[PBEsol] ordered Ga0.5Al0.5P0.25As0.75 (P3m1, trigonal), under uniaxial strain of +2% in the [0001] direction: calculated smallest direct gap = 0.957 eV
[r2SCAN] ZrV2CrC4 (R3m, rhombohedral): magnetic moment = 0.26 μB per atom
[HSE06] Cu2CdTiSe4 (Fmm2, orthorhombic): calculated band gap = 1.51 eV
[PBEsol] Mg3Y4Sn (R-3m, rhombohedral), under uniaxial strain of -2.4% in the [11-20] direction: density of states within about 0.2 eV of the Fermi level = 0.787 states/eV per atom, energy relative to the unstrained cell = 3.039 meV/atom, uniaxial stress, positive in tension = -1.582 GPa
[r2SCAN] IrAsTe (Pca21), -0.75% uniaxial strain along [010]: electron effective mass = 0.81 electron masses
[r2SCAN] Rb2AgP (Cmcm, orthorhombic): hole mass (harmonic mean over directions) = 1.860 m_e, shear modulus (Hill average) = 10.16 GPa, Young's modulus (Hill average) = 26.49 GPa, Poisson's ratio (Hill average) = 0.303, longitudinal speed of sound in a polycrystal = 2.959 km/s
[DD-RSH-CAM] SbSeBr (P3m1): onset of strong absorption (10 per μm) = 2.235 eV, reflectance at 589 nm = 33.86 %, refractive index at 589 nm = 3.741, extinction coefficient at 589 nm = 0.384, refractive index at 193 nm = 0.824, extinction coefficient at 193 nm = 2.138
[HSE06] Sc2CdGa2 (P4/mbm, tetragonal) (remark: doubtful: it relaxed to a cell whose proportions differ from the given one's by over 8%): volume = 19.8 Å³ per atom
[PBEsol] RbSrSb (P6_3/mmc, hexagonal): elastic constant C13 = 14.02 GPa, elastic constant C33 = 37.52 GPa, elastic constant C44 = 21.55 GPa, Poisson's ratio (Hill average) = 0.218, longitudinal speed of sound in a polycrystal = 3.297 km/s, transverse speed of sound in a polycrystal = 1.980 km/s
[PBEsol] Al4N2AsSb (P3m1), at 20 GPa: change in volume = -14.26 %
[PBEsol] Mo4Al (I4/m, tetragonal): lowest optical phonon at the zone centre (negative if imaginary) = 183.4 cm⁻¹
[MACE-MPA-0 (machine-learned potential)] LaAlSi2 (P-3m1, trigonal): formation energy = -0.53 eV per atom
[PBEsol] FeCo15Ni4 (P4/mmm), at 7.5 GPa: magnetic moment = 1.43 μB per atom
[r2SCAN] CrRh2Pb (I4/mmm, tetragonal), +2% (001) biaxial strain: calculated band gap = 0.00 eV
[HSE06] Ca4FeNi2C5 (C2/m, monoclinic), -3% (001) biaxial strain (remark: not the ground state; doubtful: the run may have ended in a false, metastable or unconverged electronic or spin state): magnetic moment = 0.23 μB per atom
[r2SCAN] La2RhIn4Ge2 (I4/mmm, tetragonal): formation energy = -0.67 eV per atom
[PBEsol] Bi2O2Te (I4/mmm), +3% shear strain between [100] and [001]: calculated band gap = 0.00 eV
[BLYP] YCoIn5 (P4/mmm, tetragonal), under uniaxial strain of +1.6% in the [001] direction: volume = 24.6 Å³ per atom
[HSE06] SrO6Br2 (C2/c, monoclinic), lattice fixed to that of BaO6Br2: calculated smallest direct gap = 6.212 eV
[r2SCAN] 3C-SiC (F-43m): static dielectric constant = 9.8; vs observed: static permittivity 9.7 (3C, 300 K)
[PET-MAD-S 1.6 (machine-learned potential)] PbCdSTe (R3m) (remark: without LO-TO splitting): highest zone-center phonon = 241 cm⁻¹
[AM05] ordered Zr1.5Ti0.5InC (P3m1, trigonal): density of states within about 0.2 eV of the Fermi level = 0.297 states/eV per atom
[revTPSS] ZrMo2Si3C6 (P3m1, trigonal): density of states within about 0.4 eV of the Fermi level = 0.320 states/eV per atom
[mBEEF] NbV3Rh12 (Im-3m) (remark: doubtful: it includes the strain energy of another functional's geometry): formation energy = -0.50 eV per atom
[LDA] WCo3 (P4/mmm, tetragonal): magnetic moment = 0.81 μB per atom
[HSE06] LiAgC2 (P-6m2, hexagonal), -1.5% (0001) biaxial strain: electron effective mass = 0.34 electron masses
[LDA] Cu8Al3 (C2/m, monoclinic) (remark: doubtful: it includes the strain energy of another functional's geometry): formation energy = -0.20 eV per atom
[r2SCAN] Ta3AgAu2Zn6 (Cmmm, orthorhombic): elastic Debye temperature = 277.2 K
[r2SCAN] Ti4ZrC4 (I4/m, tetragonal): density = 5.098 g/cm³, mean distance to the nearest neighbour = 2.113 Å, lattice constant a = 7.071 Å, lattice constant c = 4.309 Å, mean distance from the Ti site to its 5 nearest neighbours = 2.169 Å
[LDA] C14H24N2NiO15P4 (C2/c, monoclinic), +2% biaxial strain parallel to (001), zero out-of-plane strain: magnetic moment = 0.03 μB per atom
[HISS] ZnCdMnNbO6 (P1), spins alternating (100) planes: calculated band gap = 4.21 eV
[PBEsol] KSrBi (P4/nmm, tetragonal) (remark: doubtful): hole mass (harmonic mean over directions) = 1.223 m_e